First-principles data

## Hf2ZrSn2S10 (Cm), neutral S vacancy (site 3 of 10), 30-atom cell, from the pure elements
vdW-DF-cx results
remark: doubtful: it includes the strain energy of another functional's geometry
E_f: 2.54 eV

## Ir5Ru (Cmmm, orthorhombic), neutral iridium-site vacancy (site 1 of 3), supercell of 36 atoms, under ruthenium-rich conditions
r2SCAN+SOC results
remark: doubtful: it includes the strain energy of another functional's geometry
E_f: 2.44 eV

## Al3Co4Ni2Ti3 (P4mm, tetragonal), neutral antisite titanium on the nickel sublattice (13-fold site), 48-atom supercell, referenced to the pure elements
SevenNet-0 (machine-learned potential) results
E_f: 1.08 eV

## Cu3Ge4La2Mn (P-4m2, tetragonal), neutral lanthanum-site vacancy, 30-atom supercell, referenced to the pure elements
DFT-HSE06 results
remark: doubtful: it includes the strain energy of another functional's geometry
E_f: 5.13 eV

## PdSi3Ti3V (Pm, monoclinic), neutral palladium-site vacancy, 32-atom supercell, referenced to the pure elements
DFT (LDA) results
remark: doubtful: it includes the strain energy of another functional's geometry
E_f: 2.26 eV

## AsGa8P6Sb (Amm2, orthorhombic), neutral phosphorus-site vacancy (site 3 of 3), 32-atom supercell, referenced to the pure elements
MS-B86bl results
remark: doubtful: it includes the strain energy of another functional's geometry
E_f: 3.43 eV

## NaLiNb2Se4 (P-3m1), neutral Na vacancy, 32-atom cell, from the pure elements
DFT-r2SCAN results
E_f: 1.24 eV

## Pb7S3Se3Te (P1, triclinic), neutral selenium-site vacancy (site 2 of 3), 28-atom supercell, referenced to the pure elements
DFT-r2SCAN results
E_f: 2.57 eV

## Mo3Ta5 (P4/mmm, tetragonal), neutral antisite molybdenum on the tantalum sublattice (site 3 of 3), supercell of 32 atoms, under molybdenum-rich conditions
rMS-RPBEl results
remark: doubtful: it includes the strain energy of another functional's geometry
E_f: -0.30 eV

## AgCMnSc2 (P4/mmm, tetragonal), neutral manganese-site vacancy, 30-atom supercell, referenced to the pure elements
DFT-r2SCAN results
remark: not the ground state
E_f: 2.52 eV

## Cd5Se6Zn (P3m1, trigonal), neutral selenium-site vacancy (site 6 of 6), 36-atom supercell, referenced to the pure elements
PET-OMat-S (machine-learned potential) results
E_f: 2.64 eV

## ordered Ba0.25Ca0.75Al2 (P3m1, trigonal), neutral calcium-site vacancy (next to 12 Al and 4 Ca), 36-atom supercell, referenced to the pure elements
DFT-r2SCAN results
E_f: 2.10 eV

## Mg14NiSn (Amm2, orthorhombic), neutral magnesium-site vacancy (site 1 of 7), 32-atom supercell, referenced to the pure elements
DFT-PBEsol results
E_f: 0.81 eV

## AsNb4Ni (P4/mcc, tetragonal), neutral antisite arsenic on the nickel sublattice, 24-atom supercell, referenced to the pure elements
DFT-HSE06 results
remark: doubtful: it includes the strain energy of another functional's geometry
E_f: -1.72 eV

## Ca2Pd9Zr (P4/mmm, tetragonal), neutral zirconium self-interstitial, 24-atom supercell, referenced to the pure elements
DFT-r2SCAN results
remark: doubtful: the cell, or its vacuum, may be too small for this result
E_f: 1.69 eV

## ordered Sn0.5Ge0.5O2 (C2/m, monoclinic), neutral germanium-site vacancy, 36-atom supercell, referenced to the pure elements
DFT-HSE06 results
E_f: 11.71 eV

## Ba2CaO6Ru (I4/m, tetragonal), neutral barium-site vacancy, 30-atom supercell, referenced to the pure elements
DFT-PBEsol results
remark: not the ground state
E_f: 7.10 eV

## Ge3Si2Sn (Pmm2, orthorhombic), neutral antisite germanium on the tin sublattice (site 1 of 2), 24-atom supercell, referenced to the pure elements
AM05 results
remark: doubtful: it includes the strain energy of another functional's geometry
E_f: -0.25 eV

## HfN2W3 (P4mm, tetragonal), neutral nitrogen-site vacancy (next to 4 Hf and 2 W), 24-atom supercell, referenced to the pure elements
optPBE-vdW results
remark: doubtful: it includes the strain energy of another functional's geometry
E_f: 3.34 eV

## Bi2TiZr6 (P31m, trigonal), neutral antisite zirconium on the bismuth sublattice, 27-atom supercell, referenced to the pure elements
SCAN+rVV10 results
remark: doubtful: it includes the strain energy of another functional's geometry
E_f: 2.65 eV

## PdSiZr (Pnma, orthorhombic), neutral zirconium-site vacancy, 24-atom supercell, referenced to the pure elements
DFT (LDA) results
E_f: 4.42 eV

## MnFe14Ge (Cmmm), neutral Fe vacancy (site 6 of 6), 32-atom cell, from the pure elements
MACE-MPA-0 (machine-learned potential) results
E_f: 1.77 eV

## Sr2PtNi3Sb4 (P-4m2), neutral Sb-on-Ni antisite (5-fold site), 30-atom cell, from the pure elements
PET-OMat-S (machine-learned potential) results
E_f: 1.78 eV

## AuIn4Pd15 (P4/mmm, tetragonal), neutral indium-site vacancy (site 1 of 2), 40-atom supercell, referenced to the pure elements
MACE-MPA-0 (machine-learned potential) results
E_f: 3.17 eV